First-principles data

Calculations on the reaction Mo(cyclo[CCHCHCHCH])CpCl2* → MoCpCl2* + cyclo[CCHCHCHCH]* on Mo(110) with rev-vdW-DF2 yield a Mo-C distance in the transition state (breaking bond) of 3.70 Å, a magnitude of the transition state's imaginary frequency (rigid slab) of 67 cm-1, a net Bader charge on the adsorbate in the transition state of -2.55 e and a zero-point correction to the forward barrier of -0.02 eV.